DFT-r2SCAN predicts that ordered Cd0.125Zn0.875Se (F-43m) (at 300 K) has a cubic forces at classical thermal displacements percent of harmonic of 22 and a four phonon percent of heat carrying phonons scattering of 15.
r²SCAN+rVV10 predicts that Mg2CdTe3 (Cc) (at 300 K) has a cubic forces at classical thermal displacements percent of harmonic of 23 and a four phonon percent of heat carrying phonons scattering of 18.
r²SCAN+rVV10 gives rucklidgeite (PbBi2Te4) (at 300 K) a cubic forces at classical thermal displacements percent of harmonic of 23, a four phonon percent of heat carrying phonons scattering of 10 and a tunnelling percent of conductivity of 12.
DFT-r2SCAN predicts that pyrochlore sodium antimonate (at 300 K) has a cubic forces at classical thermal displacements percent of harmonic of 14, a four phonon percent of heat carrying phonons scattering of 16 and a tunnelling percent of conductivity of 14.
DFT-r2SCAN predicts that CrUSe3 (Pnma) (at 600 K) has a cubic forces at classical thermal displacements percent of harmonic of 27, a four phonon percent of heat carrying phonons scattering of 23 and a tunnelling percent of conductivity of 32.
DFT-r2SCAN gives CuAlTiS4 (Imma) (at 300 K) a cubic forces at classical thermal displacements percent of harmonic of 20, a four phonon percent of heat carrying phonons scattering of 11 and a tunnelling percent of conductivity of 8.
DFT-r2SCAN predicts that Zr3Pd3Sb4 (I-43d) (at 300 K) has a cubic forces at classical thermal displacements percent of harmonic of 18, a four phonon percent of heat carrying phonons scattering of 5 and a tunnelling percent of conductivity of 10.
r²SCAN+rVV10 predicts that aluminum monotelluride (P63/mmc) (at 300 K) has a cubic forces at classical thermal displacements percent of harmonic of 17, a four phonon percent of heat carrying phonons scattering of 15 and a tunnelling percent of conductivity of 0.00.
r²SCAN+rVV10 gives Y2MgTe4 (Fd-3m) (at 300 K) a cubic forces at classical thermal displacements percent of harmonic of 21, a four phonon percent of heat carrying phonons scattering of 12 and a tunnelling percent of conductivity of 4.
r²SCAN+rVV10 predicts that BaP3 (P21/c) (at 300 K) has a cubic forces at classical thermal displacements percent of harmonic of 20, a four phonon percent of heat carrying phonons scattering of 7 and a tunnelling percent of conductivity of 7.
r²SCAN+U gives CsCrV2O7 (P2/c) (at 300 K) a cubic forces at classical thermal displacements percent of harmonic of 14, a four phonon percent of heat carrying phonons scattering of 7 and a tunnelling percent of conductivity of 8.
r²SCAN+U gives GaCrMoO6 (P42nm) (at 300 K) a cubic forces at classical thermal displacements percent of harmonic of 14, a four phonon percent of heat carrying phonons scattering of 6 and a tunnelling percent of conductivity of 7.